Calculated properties

| formula | case | functional | remark | N 1s BE (vs. EF, one-point calibration to experiment) [eV] |
|---|---|---|---|---|
| pristine rhodium (111) substrate | N atom (in C2H6N; bonded to 2 C, and to 2 Rh of the surface) of reacted Ta(NMe2)5 (split into C8H24N4Ta (on Rh) and C2H6N (on Rh)), coverage 1.01 × 10¹⁴ cm⁻² | RPBE ΔSCF on r²SCAN+rVV10 geometries | its lab check passed, but had no case like this; other products may be lower | 398.50 |